Simulation summary

radium gallium bromide RaGa2Br6 (space group R3, No. 146), free-standing 2D crystal, 4 layers
functional: rVV10
CBM effective mass: 0.88 m_e

(110)-oriented Sr2ZnPAs surface (space group Cmc2_1, No. 36), 12.2 Å film
functional: HSE06
calculated bandgap: 1.25 eV

ZrCoZnIn intermetallic (space group F-43m, No. 216), neutral C(i) center, 32-atom cell, from the pure elements
functional: PBEsol
formation enthalpy: 1.83 eV

Cu2NiAsS4 (space group I-42m, No. 121), Zn(Cu) center, 1 in 8
functional: PBEsol
density of states within about 0.4 eV of the Fermi energy: 0.520 states/eV per atom

β-TeI (space group C2/m)
functional: HISS
calculated bandgap: 1.61 eV
observed: band gap = 0.78 eV (β, single crystal, thermal gap from conductivity, electrical conductivity vs temperature)

silver cadmium aluminum selenide AgCd2AlSe4 (space group I-42m, No. 121), neutral V(Al) center, 32-atom cell
functional: HSE06
remark: doubtful: the run may have ended in a false, metastable or unconverged electronic or spin state
calculated largest energy gap near the Fermi level: 1.603 eV

SrCa3FePtO8 (space group Amm2, No. 38)
functional: PBEsol
magnetic moment per atom: 0.28 Bohr magnetons per atom

NbCo4Au intermetallic (space group F-43m, No. 216), neutral Nb(Au) center, 24-atom cell, from the pure elements
functional: PBEsol
formation enthalpy: -0.65 eV

YMnSiN (space group P4/nmm, No. 129)
functional: vdW-DF2
remark: doubtful: it includes the strain energy of another functional's geometry
formation energy: -0.89 eV atom⁻¹

lithium mercury indium selenide Li3Hg2In3Se8 (space group P-4, No. 81)
functional: r²SCAN
elastic stiffness c44: 22.05 GPa
Poisson's ratio (Voigt–Reuss–Hill average): 0.330
polycrystalline longitudinal sound velocity: 3.247 km s⁻¹
polycrystalline transverse sound velocity: 1.637 km s⁻¹
Debye characteristic temperature from elastic data: 182.0 K

bismuth indium telluride BiIn3Te6, neutral Te(In) center (6-fold site) in a sheet, 40-atom cell
functional: HSE06
calculated largest energy gap near the Fermi level: 0.368 eV
calculated electronic gap between occupied and empty levels: 0.000 eV

ordered In0.5Ga0.5As0.25Sb0.75 (space group P3m1, No. 156)
functional: LDA
remark: doubtful: it includes the strain energy of another functional's geometry
formation energy: -0.06 eV atom⁻¹

ordered Zr0.625Ti0.375N (space group Cmm2, No. 35), Hf(Zr) center (site 1 of 4), 1 in 10
functional: r²SCAN
ΔE_sub: -0.07 eV

CuGeAsS (space group R3m, No. 160), Ga(Ge) center, 1 in 13
functional: PET-OMAD-S (machine-learned potential)
ΔE_sub: -0.67 eV

ordered Hg0.5Zn0.5S0.5Te0.5 (space group P2, No. 3), As(Te) center (next to 1 Hg and 3 Zn), 1 in 6
functional: SOGGA
calculated largest energy gap near the Fermi level: 0.530 eV
calculated electronic gap between occupied and empty levels: 0.000 eV

Ni4CuAuAl10 intermetallic (space group C2, No. 5)
functional: LDA
remark: doubtful: it includes the strain energy of another functional's geometry
formation energy: -0.31 eV atom⁻¹

CoFCl, neutral V(Co) center in a sheet, 36-atom cell
functional: HISS
remark: doubtful
electron affinity: 7.89 eV

CsIF6 (space group R-3, No. 148), S(F) center, 1 in 18
functional: LDA
total spin moment per cell: 1 Bohr magnetons
largest atomic spin magnetic moment: 0.300 Bohr magnetons

ordered In0.5Ga0.5S0.5Se0.5 (space group Pmn2_1, No. 31), neutral V(Ga) center, 32-atom cell
functional: HSE06
calculated largest energy gap near the Fermi level: 0.901 eV
calculated electronic gap between occupied and empty levels: 0.000 eV

rubidium manganese fluoride Rb2MnF5 (space group P4/mmm, No. 123), Ti(Mn) center, 1 in 4
functional: rMS-RPBEl
remark: doubtful: the moment doesn't fit the electron count, so bands are partly filled on this k-mesh
calculated largest energy gap near the Fermi level: 1.284 eV
calculated electronic gap between occupied and empty levels: 0.000 eV

TiPt2Al intermetallic (space group P4/mmm, No. 123)
functional: r²SCAN
density of states within about 0.2 eV of the Fermi energy: 0.660 states/eV per atom
average band velocity magnitude at EF: 3.716 10⁵ m/s

V6Ge2P (space group P31m, No. 157), neutral vanadium on the germanium site, 27-atom cell, from the pure elements
functional: HSE06
remark: doubtful: it includes the strain energy of another functional's geometry
formation enthalpy: 0.66 eV

SnSi2Ge3 (space group P2_1, No. 4), Al(Sn) center, 1 in 4
functional: SevenNet-l3i5 (machine-learned potential)
ΔE_sub: -0.12 eV

Y2O2BrI (space group P4mm), sheet, 2 layers
functional: HSE06+D3
calculated bandgap: 4.50 eV